Computed values

Crystal	System	Method	Remark	Result
α-cristobalite SiO2(101) with a single-silanol density of 4.9 nm⁻²	band of the C-H stretch of CH2 bonded to two C (the lower in wavenumber of 2 such; one mode per cell) at the reacting site after the step Ru(chd)(CO)3 → Ru(chd)(CO)2* + CO (chd = 1,3-cyclohexadiene), 1.6 nm² supercell	rev-vdW-DF2	not checked against measurements; the product may have lower forms	infrared intensity (per cell, field normal to the surface) 2.9 km/mol
Si(100)-(2×1), with one H on each dimer atom	band of the bend of CH bonded to two C (mixed with the C-C stretch of CH bonded to two C; the highest in wavenumber of 9 such; one mode per cell) at the reacting site after the step Si-H* + SiPh(OMe)3 → Si-SiPh(OMe)2* + MeOH, 1.2 nm² cell	DFT (PBEsol)	not checked against measurements; the product may have lower forms; rough, from few k-points	infrared intensity (per cell, summed over both in-plane directions) 0.7 km/mol